Calculated properties

Ca2Au5Ga3 (space group P-4m2)
functional: r²SCAN
interband ε2 (0.5 eV): 52
interband ε2 (0.75 eV): 34
interband ε2 (1 eV): 50
interband ε2 (1.25 eV): 34
interband ε2 (1.5 eV): 22
interband ε2 (2 eV): 13

monoclinic Y$_{4}$SiTeS$_{2}$ (space group No. 10)
functional: r²SCAN
interband ε2 (0.5 eV): 11
interband ε2 (0.75 eV): 7.9
interband ε2 (1 eV): 7.2
interband ε2 (1.25 eV): 8.6
interband ε2 (1.5 eV): 7.3
interband ε2 (2 eV): 8.2

orthorhombic Sr$_{2}$PdPtN$_{2}$ (strontium palladium platinum nitride) (space group No. 47)
functional: r²SCAN
interband ε2 (3 eV): 4.9
interband ε2 (5 eV): 4.1

monoclinic Pd-Cu-Ag-Au compound Pd$_{2}$Cu$_{2}$AgAu$_{2}$ (space group No. 12)
functional: r²SCAN
interband ε2 (0.5 eV): 81
interband ε2 (0.75 eV): 34
interband ε2 (1 eV): 21
interband ε2 (1.25 eV): 19
interband ε2 (1.5 eV): 18
interband ε2 (2 eV): 14

monoclinic La-Cu-Al compound LaCuAl (space group No. 14)
functional: r²SCAN
interband ε2 (3 eV): 11
interband ε2 (5 eV): 6.9

Sr2Ca (space group I4/mmm)
functional: r²SCAN
interband ε2 (3 eV): 2.1
interband ε2 (5 eV): 1.9

monoclinic La$_{6}$CSe$_{5}$ (space group No. 12)
functional: r2SCAN+rVV10
interband ε2 (3 eV): 2.5
interband ε2 (5 eV): 8.4

orthorhombic Fe$_{3}$NiB$_{2}$ (iron nickel boride) (space group No. 42)
functional: r²SCAN
interband ε2 (3 eV): 18
interband ε2 (5 eV): 8.5